Simulation summary

TaNbN2 [P-6m2]
functional: PBE
energy of formation: -1.16 eV per atom